Calculated properties

1. carbon on the oxygen site near the interface of a-SiO2 on a-InGaZnO4, 6.7 Å into the a-InGaZnO4 from interface 2: TASK (remark: one site in one model; shallow levels aren't counted; includes a wider rearrangement of the stack; its depth differs with its charge) energetically favored charge state with the Fermi level at the top of the valence band of amorphous InGaZnO4 6 e, defect charge state with the Fermi level at the conduction band edge of amorphous InGaZnO4 4 e
2. non-crystalline Ga-Zn oxide of metal composition Ga:Zn = 1:5, hydroxyl's O at interstitial H (charge -1; with two electrons trapped on metals): LAK ΔSCF on r²SCAN geometries (remark: a learned potential made the glass; without the cell's charged background, about 0.2 eV higher per unit of positive charge; some sites may ionize in a larger cell; most sites include a lasting rearrangement of the glass; most sites are probably less stable than at charge +1) O 1s core-level shift (CLS) averaged over 30 sites and referenced to the mean O binding energy in the defect-free film 1.22 eV, XPS binding-energy shift of O 1s from the oxygen average in the defect-free film (lowest value among 30 sites) 0.53 eV, O 1s core-level binding energy shift relative to the O average in the defect-free film (maximum over 30 sites) 2.09 eV, relative O 1s binding energy (O mean in the defect-free film set to zero), mean across the 5 sites with 1 Ga + 1 Zn coordination 1.21 eV, relative O 1s binding energy (O mean in the defect-free film set to zero), mean across the 3 sites with 1 Ga + 2 Zn coordination 1.56 eV, mean O 1s core-level binding-energy shift over the 20 sites bonded to 3 Zn (relative to the O mean in the defect-free film) 1.23 eV
3. pre-reactive complex for the protonolysis reaction CuI + H2O2 → Cu(OOH) + HI in the gas phase, singlet spin state: r²SCAN-D4//ωB97X-D3(BJ) (remark: not checked against measurements) ΔH_298 with respect to the isolated reactants -103.2 kJ/mol
4. amorphous oxide with a metal composition of In:Ga:Zn = 1:3:6, Zn atom (neighbours O at 1.84, 1.85 and 1.96 Å; nearest metal Zn at 2.96 Å; 2.01 Å from the defect) at an O vacancy (charge +2; the missing O was bonded to 1 Ga and 3 Zn; nearest metals Zn at 2.0 Å, Zn at 2.0 Å, Ga at 2.2 Å, Zn at 2.8 Å and Ga at 3.0 Å): LAK ΔSCF on r²SCAN geometries (remark: not checked against measurements; a learned potential made the glass; includes a lasting rearrangement of the glass; without the cell's charged background, about 0.2 eV higher per unit of positive charge) Zn 2p chemical shift in binding energy, referenced to the average of all Zn sites in the defect-free film 1.07 eV